## Ir(111) with one fcc-bound O atom per four top-layer Ir atoms (2×2 periodicity), surface Ir atom (bonded to H, O and 9 Ir; 1.2 Å below the adsorbate-free surface's top heavy atom) beside reacted B2H6 (split into B2H4 (on Ir and O) and 2 × H (on Ir)), adsorbate coverage of 0.98 per nm²
RPBE ΔSCF on r2SCAN+rVV10 geometries results
remark: its lab check passed, but had no case like this; other products may be lower
core-level Ir 4f7/2 binding energy (from the Fermi level, calibrated to one measured line): 60.64 eV
core-level Ir 4f7/2 binding-energy shift (relative to the substrate's own line): -0.17 eV